DFT results

B3LYP-D4/C-PCM run on TS2 of the aqueous SiF3-OSi(OH)3 + H2O reaction assisted by NH3 (Si–O cleavage, cluster model of SiO2), 3 further explicit waters, etchant at 1 mol/L, associative path; at this point: 2 H transfers finished: Si-O distance (bond to the leaving group) = 1.635 Å, magnitude of the imaginary frequency = 789 cm-1